First-principles data

SrGaAlS4 (P4/nbm), Ga on Al's site, in the growth that favours it most by r²SCAN with HSE06 band edges => formation energy in the +1 charge state with the Fermi level at the valence band maximum -0.08 eV, formation energy in the 0 charge state with the Fermi level at the valence band maximum 0.03 eV
diantimony trisulfide (C2/m), sulfur-on-antimony antisite defect (SSb), most favourable growth environment for this defect, position 4i, (x, y, z) = (0.01, 0, 0.29) by r²SCAN+rVV10 with HSE06 band edges (remark: further charges may be stable) => formation energy in the +1 charge state with the Fermi level at the valence band maximum 0.75 eV, formation energy in the 0 charge state with the Fermi level at the valence band maximum 1.47 eV, formation energy in the -1 charge state with the Fermi level at the valence band maximum 2.05 eV
titanium iron ruthenium silicide (TiFeRuSi) (F-43m), silicon-site arsenic (AsSi), Δμ at the growth limit of lowest defect ΔH_f by r²SCAN with HSE06 band edges => formation energy in the +1 charge state with the Fermi level at the valence band maximum 0.96 eV, formation energy in the 0 charge state with the Fermi level at the valence band maximum 2.33 eV
Ta2Sb2S7 (Imm2), vacancy on the antimony sublattice (VSb), Δμ at the growth limit of lowest defect ΔH_f by r²SCAN+rVV10 with HSE06 band edges (remark: further charges may be stable) => formation energy in the -1 charge state with the Fermi level at the valence band maximum 0.89 eV